{"compound": "Th", "space_group": "Fm-3m, cubic", "experimental value": "a = 5.08 Å (fcc), density = 11.72 g/cm³ (given as specific gravity)", "method": "r2SCAN", "lattice constant a [Å]": 5.035, "density [g/cm³]": 12.07, "mean distance to the nearest neighbour [Å]": 3.561, "mean distance from Th to its 12 nearest neighbours [Å]": 3.561}
{"compound": "L10 CuNi", "method": "MACE-MPA-0 (machine-learned potential)", "bulk modulus [GPa]": 152}